Calculated properties

* carbon [Fd-3m], interstitial W, neutral, 1e20 defects/cm³: r2SCAN + T-matrix and Boltzmann transport (remark: this method missed its lab check) phononic thermal conductivity kph at 200 K 414 W/m·K, phononic thermal conductivity kph at 400 K 329 W/m·K, phononic thermal conductivity kph at 600 K 312 W/m·K
* monoclinic hafnium dioxide [P2_1/c], C substituting for O, charge -1, spin 1/2, on the O site with 4 Hf at a mean 2.20 Å, about C1 symmetry: PBEsol on HSE06 geometries (remark: this charge is never the stable one) spin population summed over all C atoms 0.64 electrons, spin population summed over all Hf atoms 0.13 electrons, spin population summed over all O atoms 0.23 electrons